{"formula": "Cu₂CdGeSe₄ (001) covered by tetragonal HfO₂ (001)", "xc": "r²SCAN+rVV10 with HSE06 band edges", "valence offset (film less substrate) [eV]": -4.10, "conduction offset (film less substrate) [eV]": 1.38}
{"formula": "In (101) on Ho₂O₂Se (0001)", "xc": "r²SCAN+rVV10 with HSE06 band edges", "remark": "this method failed a lab check: a barrier's change between two metals on one substrate; 4f levels left out", "electron barrier [eV]": 1.37, "hole barrier [eV]": 1.60}
{"formula": "tetragonal ZrO₂ (001) on top of Nb (100)", "xc": "r²SCAN+rVV10", "remark": "an idealized interface; this method failed its lab check", "inverse interface capacitance with frozen ions [m²/F]": -2.1, "added equivalent oxide thickness with frozen ions [Å]": -0.7}
{"formula": "monolayer α-In2Se3 (tetrahedral In down) on Ta(110)", "xc": "r²SCAN+rVV10 with HSE06 band edges", "remark": "the sheet didn't stay whole; this method failed a lab check: a barrier's change between two contacts, against spectra", "electron barrier [eV]": 0.54, "hole barrier [eV]": 0.997}
{"formula": "Ir (111) on top of quartz-type SiO₂ (0001)", "xc": "r²SCAN+rVV10 with HSE06 band edges", "electron barrier [eV]": 3.43}
{"formula": "Ru₂Si contact to Si (110), with segregated Sr", "xc": "r²SCAN with HSE06 band edges", "remark": "this method failed its lab check", "electron barrier [eV]": 0.53, "hole barrier [eV]": 0.59}
{"formula": "Zr (0001) on top of Mg-terminated KMgF₃ (001)", "xc": "r²SCAN+rVV10", "remark": "this method failed a lab check: a work of adhesion's change between two substrates", "work of separation [J/m²]": 0.96, "work of adhesion (at most twice the metal's surface energy) [J/m²]": 0.96, "contact angle [degrees]": 121}
{"formula": "PrMg₂ (111) on top of AcH₂ (111)", "xc": "r²SCAN+rVV10", "work of separation [J/m²]": 1.12, "shortest distance across [Å]": 2.13, "contact potential [eV]": 1.47}
{"formula": "monolayer WS₂/Os (10-10) interface", "xc": "r²SCAN+rVV10", "unrelaxed work of separation [J/m²]": 1.641, "spacing [Å]": 2.278, "work function of the contact [eV]": 5.198, "change of vacuum level on adding the sheet [eV]": -0.525}
{"formula": "Hf3Rh5 on AlGaAs2(001)", "xc": "r²SCAN with HSE06 band edges", "remark": "this method failed its lab check", "electron barrier [eV]": 0.92, "hole barrier [eV]": 0.82}
{"formula": "cubic C (111) covered by RuAl₂ (111)", "xc": "r²SCAN+rVV10 with HSE06 band edges", "valence offset (film less substrate) [eV]": 1.35, "conduction offset (film less substrate) [eV]": -3.36}
{"formula": "LaZn₅ contact to GaN (10-10)", "xc": "r²SCAN with HSE06 band edges", "remark": "this method failed its lab check", "electron barrier [eV]": 0.87, "hole barrier [eV]": 2.28}
{"formula": "a-B₂Si₂O₇ on monolayer MoTe₂", "xc": "r2SCAN", "remark": "a learned potential made the glass; this method failed its lab check", "insulator density [g/cm³]": 1.890, "insulator's optical permittivity": 2.024}
{"formula": "Pd(001) on TiO2(100) (rutile structure)", "xc": "r²SCAN+rVV10", "spacing [Å]": 1.78}
{"formula": "MgY contact to CdSe (0001)", "xc": "r2SCAN", "interface energy [J/m²]": -2.24}
{"formula": "IrPb/a-Al₂O₃", "xc": "r²SCAN with HSE06 band edges", "remark": "a learned potential made the glass; doubtful", "hole barrier [eV]": 4.274}